With rigid-ion Morse (force field), we obtain for ZrGeSi2O8 (space group No. 5) ((100) biaxial strain, ε = -1.5%) a strain energy E_s of 0.248 meV per atom and a mean biaxial stress (tension positive) of -0.177 GPa.
With MACE-MPA-0 (machine-learned potential), we obtain for TiHf2SiO8 (space group No. 119) an E_f of -3.36 eV per atom.